Computed values

compound & symmetry & theory & remark & result \\
\hline
CdSn8 & I4/mmm & SevenNet-0 (machine-learned potential) & doubtful: it relaxed to a cell whose proportions differ from the given one's by over 8% & ω_max(Γ) of the simulation cell 62.44 cm-1 \\
Mn4Ir2Rh4Pt2Al3Ga & Fmm2 & SevenNet-0 (machine-learned potential) & - & ω_max(Γ) of the simulation cell 271.3 cm-1; energy of mixing ΔE_mix (reference states: Mn2IrRh2PtAl2 and Mn2IrRh2PtGa2, both in space group P-4m2) -0.797 meV per atom \\
Li4Nb4S7O & Cm & MACE-MPA-0+D3(BJ) (machine-learned potential) & - & ω_max(Γ) of the simulation cell 442.5 cm-1; energy of mixing ΔE_mix (reference states: LiNbO2 and LiNbS2, both in space group P63/mmc) 72.94 meV per atom \\
Cs2NaLaBr2Cl4 & I4/mmm & SevenNet-l3i5+D3(BJ) (machine-learned potential) & - & ω_max(Γ) of the simulation cell 262.7 cm-1 \\
Al3VO6 & Cm & SevenNet-0 (machine-learned potential) & - & ω_max(Γ) of the simulation cell 743.3 cm-1 \\
Hf4Zr3Ti3CuRh & R3m & PET-OMAD-S (machine-learned potential) & - & ω_max(Γ) of the simulation cell 294.3 cm-1 \\
La3ScAl4O12 & Im-3m & DFT-PBEsol & - & ω_max(Γ) of the simulation cell 773.4 cm-1 \\
Cs4Pb2Cl4I3Br & Amm2 & PET-MAD-S 1.6 (machine-learned potential) & - & ω_max(Γ) of the simulation cell 260.9 cm-1; energy of mixing ΔE_mix (reference states: Cs2PbCl2Br2 and Cs2PbCl2I2, both in space group I4/mmm) 1.248 meV per atom \\
Zn4Te3S & P-43m & DFT-PBEsol & - & ω_max(Γ) of the simulation cell 261.1 cm-1; energy of mixing ΔE_mix (reference states: ZnS and ZnTe, both in space group F-43m) 42.96 meV per atom \\
β-quartz germania & P6_222 & DFT-PBEsol & - & ω_max(Γ) of the simulation cell 1005 cm-1 \\
Rb2ZrBr3Cl3 & Fmm2 & SevenNet-0 (machine-learned potential) & - & ω_max(Γ) of the simulation cell 287.3 cm-1 \\
La2Si2O7 & P43212 & DFT (r2SCAN) & - & ω_max(Γ) of the simulation cell 992.0 cm-1 \\
In2ZrBr6 & R-3 & optB88-vdW & - & ω_max(Γ) of the simulation cell 220.2 cm-1 \\
Ba2Sr3Ta4O15 & P3m1 & SevenNet-l3i5 (machine-learned potential) & - & ω_max(Γ) of the simulation cell 846.2 cm-1 \\
Sr3PbSb2O & I4mm & SevenNet-0 (machine-learned potential) & - & ω_max(Γ) of the simulation cell 272.2 cm-1 \\
Cd2TeSe & P-4m2 & BLYP & - & ω_max(Γ) of the simulation cell 159.1 cm-1; energy of mixing ΔE_mix (reference states: CdSe and CdTe, both in space group F-43m) 14.65 meV per atom \\
SrMg2V2O8 & R3m & DFT-PBEsol & - & ω_max(Γ) of the simulation cell 1079 cm-1 \\
Sr2TiSnO6 & Fm-3m & AM05+U & - & ω_max(Γ) of the simulation cell 819.1 cm-1 \\
Cs2AgPbBrCl5 & I4 & SevenNet-0 (machine-learned potential) & - & ω_max(Γ) of the simulation cell 158.1 cm-1 \\
Bi2VSbO8 & I-4 & MACE-MPA-0+D3(BJ) (machine-learned potential) & - & ω_max(Γ) of the simulation cell 753.0 cm-1 \\
InGaAlTe4 & I-4 & PET-OMAD-S (machine-learned potential) & - & ω_max(Γ) of the simulation cell 326.2 cm-1 \\
Sr2InGaO5 & Ima2 & MACE-MPA-0 (machine-learned potential) & - & ω_max(Γ) of the simulation cell 667.1 cm-1 \\
scandium tantalate & I4_1/a & SevenNet-0 (machine-learned potential) & - & ω_max(Γ) of the simulation cell 773.8 cm-1 \\
Cs3TaS2Se2 & Fmm2 & MACE-MPA-0 (machine-learned potential) & - & ω_max(Γ) of the simulation cell 404.9 cm-1 \\